Relaxed structures from a DFT study of a neutral Sn atom on Ga's site in H-covered GaN(0001)

They can include metastable forms and reference structures, such as a clean host or a free molecule. Learned potentials proposed many of the starting structures, and made any amorphous part.

A slab (B3F9Ga59H18N60Sn, net moment 1 μB), relaxed in r2SCAN+rVV10 with the first 45 atoms held:
150
Lattice="11.0051 0 0 -5.5026 9.5307 0 0 0 27.5" pbc="T T F"
F 0.544 0.077 6
F 2.546 1.078 6
F 7.915 2.021 6
F 6.047 3.254 6
F 8.049 4.255 6
F 2.412 5.198 6
F 0.545 6.431 6
F 2.546 7.432 6
F -3.091 8.375 6
B 1.834 0 6.457
B 7.337 3.177 6.457
B 1.834 6.354 6.457
H 7.337 0 6.987
H -0.917 1.588 6.987
H 4.586 1.588 6.987
H 1.834 3.177 6.987
H -0.917 4.765 6.987
H 4.585 4.765 6.987
H -3.668 6.354 6.987
H -0.917 7.942 6.987
H 4.585 7.942 6.987
N 1.834 0 7.997
N 7.337 0 7.997
N -0.917 1.588 7.997
N 4.586 1.588 7.997
N 1.834 3.177 7.997
N 7.337 3.177 7.997
N -0.917 4.765 7.997
N 4.585 4.765 7.997
N -3.668 6.354 7.997
N 1.834 6.354 7.997
N -0.917 7.942 7.997
N 4.585 7.942 7.997
Ga 3.668 0 8.635
Ga 9.171 0 8.635
Ga 0.917 1.588 8.635
Ga 6.42 1.588 8.635
Ga -1.834 3.177 8.635
Ga 3.668 3.177 8.635
Ga 0.917 4.765 8.635
Ga 6.42 4.765 8.635
Ga -1.834 6.354 8.635
Ga 3.668 6.354 8.635
Ga -4.585 7.942 8.635
Ga 0.917 7.942 8.635
N 3.675 0 10.595
N 9.17 0 10.571
N 0.908 1.599 10.575
N 6.424 1.585 10.575
N -1.828 3.177 10.576
N 3.667 3.184 10.567
N 0.914 4.759 10.579
N 6.416 4.771 10.579
N -1.836 6.346 10.567
N 3.675 6.354 10.576
N 0.921 7.946 10.575
N 6.411 7.931 10.575
Ga 1.811 0 11.183
Ga 7.337 0 11.238
Ga 4.598 1.608 11.2
Ga 10.081 1.592 11.239
Ga 1.832 3.178 11.238
Ga 7.342 3.182 11.223
Ga -0.914 4.757 11.239
Ga 4.588 4.774 11.239
Ga 1.84 6.348 11.223
Ga 7.334 6.352 11.238
Ga -0.905 7.923 11.201
Ga 4.579 7.939 11.239
N 1.749 0 13.137
N 4.627 1.663 13.147
N -0.876 7.868 13.147
N 7.329 0 13.174
N 10.071 1.59 13.176
N 1.84 3.169 13.174
N 7.347 3.19 13.167
N -0.912 4.751 13.176
N 4.59 4.78 13.176
N 1.844 6.341 13.167
N -3.663 6.361 13.174
N 4.569 7.941 13.176
Ga 9.164 0 13.843
Ga 0.921 4.761 13.839
Ga 6.424 4.77 13.839
Sn 3.666 0 13.867
Ga 0.88 1.615 13.851
Ga 6.464 1.608 13.851
Ga 3.663 3.224 13.856
Ga 9.169 3.177 13.853
Ga -1.84 6.307 13.856
Ga 3.666 6.354 13.853
Ga 0.961 7.922 13.851
Ga 6.382 7.915 13.851
N 9.163 0 15.767
N 0.927 1.584 15.771
N 6.411 1.583 15.772
N -1.835 3.177 15.794
N 3.667 3.166 15.775
N 0.921 4.759 15.764
N 6.424 4.772 15.764
N -1.835 6.364 15.774
N 3.668 6.354 15.794
N -4.576 7.947 15.771
N 0.909 7.948 15.771
N 3.668 0 15.893
Ga -0.903 1.563 16.436
Ga 7.308 3.178 16.436
Ga 4.601 4.741 16.436
Ga -0.902 4.79 16.436
Ga 1.805 6.353 16.436
Ga 4.6 7.967 16.436
Ga 1.795 0 16.531
Ga 7.333 0 16.484
Ga 4.605 1.621 16.531
Ga 1.836 3.174 16.484
Ga -3.667 6.357 16.484
Ga -0.898 7.91 16.53
N 1.809 0 18.422
N 7.332 0 18.382
N 4.598 1.61 18.422
N 10.093 1.568 18.376
N 1.836 3.173 18.382
N 7.316 3.183 18.376
N -0.902 4.78 18.376
N 4.601 4.751 18.376
N 1.814 6.348 18.376
N -3.666 6.358 18.382
N -0.905 7.921 18.421
N 4.591 7.963 18.376
Ga -1.834 3.177 18.673
Ga 3.668 6.354 18.673
Ga 9.139 0 19.139
Ga 0.933 4.738 19.14
Ga 6.435 4.793 19.14
Ga 3.668 0 19.152
Ga 0.933 1.597 19.158
Ga 6.42 1.57 19.157
Ga 3.653 3.168 19.157
Ga -1.85 6.363 19.157
Ga -4.57 7.933 19.158
Ga 0.916 7.961 19.157
H 9.185 0 20.683
H 0.85 1.645 20.7
H 6.502 1.619 20.699
H 3.653 3.263 20.699
H 0.91 4.778 20.683
H 6.412 4.753 20.683
H -1.849 6.268 20.699
H 0.999 7.913 20.699
H 6.353 7.886 20.7

A slab (B3F9Ga59H18N60Sn), relaxed in r2SCAN+rVV10 with the first 45 atoms held:
150
Lattice="11.0051 0 0 -5.5026 9.5307 0 0 0 27.5" pbc="T T F"
F 0.544 0.077 6
F 2.546 1.078 6
F 7.915 2.021 6
F 6.047 3.254 6
F 8.049 4.255 6
F 2.412 5.198 6
F 0.545 6.431 6
F 2.546 7.432 6
F -3.091 8.375 6
B 1.834 0 6.457
B 7.337 3.177 6.457
B 1.834 6.354 6.457
H 7.337 0 6.987
H -0.917 1.588 6.987
H 4.586 1.588 6.987
H 1.834 3.177 6.987
H -0.917 4.765 6.987
H 4.585 4.765 6.987
H -3.668 6.354 6.987
H -0.917 7.942 6.987
H 4.585 7.942 6.987
N 1.834 0 7.997
N 7.337 0 7.997
N -0.917 1.588 7.997
N 4.586 1.588 7.997
N 1.834 3.177 7.997
N 7.337 3.177 7.997
N -0.917 4.765 7.997
N 4.585 4.765 7.997
N -3.668 6.354 7.997
N 1.834 6.354 7.997
N -0.917 7.942 7.997
N 4.585 7.942 7.997
Ga 3.668 0 8.635
Ga 9.171 0 8.635
Ga 0.917 1.588 8.635
Ga 6.42 1.588 8.635
Ga -1.834 3.177 8.635
Ga 3.668 3.177 8.635
Ga 0.917 4.765 8.635
Ga 6.42 4.765 8.635
Ga -1.834 6.354 8.635
Ga 3.668 6.354 8.635
Ga -4.585 7.942 8.635
Ga 0.917 7.942 8.635
N 3.675 0 10.599
N 9.171 0 10.575
N 0.907 1.6 10.579
N 6.425 1.584 10.579
N -1.828 3.177 10.58
N 3.666 3.185 10.571
N 0.913 4.76 10.583
N 6.416 4.77 10.583
N -1.837 6.345 10.571
N 3.675 6.354 10.58
N 0.922 7.946 10.579
N 6.41 7.93 10.579
Ga 1.81 0 11.184
Ga 7.338 0 11.236
Ga 4.598 1.608 11.201
Ga 10.081 1.592 11.239
Ga 1.832 3.179 11.236
Ga 7.342 3.182 11.223
Ga -0.915 4.757 11.239
Ga 4.588 4.774 11.239
Ga 1.839 6.348 11.223
Ga 7.334 6.352 11.236
Ga -0.905 7.923 11.201
Ga 4.579 7.939 11.239
N 1.739 0 13.148
N 7.333 0 13.183
N 10.069 1.592 13.187
N 4.633 1.673 13.157
N 1.838 3.173 13.183
N 7.349 3.192 13.178
N -0.912 4.75 13.187
N 4.591 4.783 13.187
N 1.847 6.34 13.178
N -3.664 6.359 13.183
N -0.871 7.86 13.158
N 4.567 7.94 13.186
Ga 9.166 0 13.842
Ga 0.879 1.618 13.844
Ga 6.467 1.608 13.844
Ga 3.661 3.226 13.848
Ga 0.921 4.763 13.837
Ga 6.423 4.769 13.838
Ga -1.842 6.306 13.849
Ga 0.964 7.923 13.844
Ga 6.382 7.913 13.844
Sn 3.666 0.001 13.869
Ga 9.169 3.178 13.854
Ga 3.667 6.354 13.854
N 9.162 -0.001 15.782
N 0.918 1.59 15.784
N 6.421 1.586 15.784
N 3.665 3.176 15.786
N 9.17 3.176 15.813
N 0.921 4.757 15.779
N 6.424 4.772 15.779
N -1.837 6.353 15.786
N 3.668 6.353 15.813
N -4.584 7.939 15.784
N 0.918 7.943 15.784
N -1.835 9.53 15.941
Ga 10.094 1.565 16.44
Ga 7.313 3.183 16.44
Ga 4.603 4.749 16.44
Ga -0.9 4.781 16.44
Ga 1.811 6.347 16.44
Ga 4.591 7.965 16.44
Ga 1.763 -0.001 16.49
Ga 7.336 0 16.483
Ga 4.621 1.649 16.489
Ga 1.833 3.177 16.483
Ga 7.336 6.353 16.483
Ga -0.882 7.88 16.489
N 1.804 0 18.431
N 7.335 0 18.393
N -0.906 1.569 18.396
N 4.601 1.616 18.431
N 1.835 3.176 18.393
N 7.314 3.177 18.396
N 4.597 4.746 18.396
N -0.905 4.786 18.396
N -3.668 6.356 18.393
N 1.811 6.354 18.396
N -0.902 7.916 18.431
N 4.597 7.963 18.396
Ga 3.668 0 18.71
Ga -1.834 3.177 18.705
Ga 3.668 6.354 18.705
Ga 9.147 0 19.151
Ga 0.922 1.619 19.168
Ga 6.444 1.569 19.168
Ga 3.64 3.188 19.168
Ga 0.929 4.745 19.152
Ga 6.431 4.786 19.152
Ga -1.863 6.343 19.168
Ga 6.424 7.912 19.168
Ga 0.941 7.962 19.168
H 9.177 0 20.699
H 0.898 1.611 20.715
H 6.448 1.592 20.715
H 3.657 3.203 20.714
H 0.914 4.771 20.699
H 6.416 4.76 20.7
H -1.845 6.327 20.715
H 0.946 7.937 20.715
H 6.402 7.919 20.715
